{"formula": "V2RuBeP2", "sg": "P-4m2", "xc": "r2SCAN+rVV10", "formation energy from the elements [eV atom⁻¹]": -0.71}
{"formula": "Cs2NaAlF6", "sg": "Fm-3m", "xc": "PBE0", "formation energy from the elements [eV atom⁻¹]": -3.28}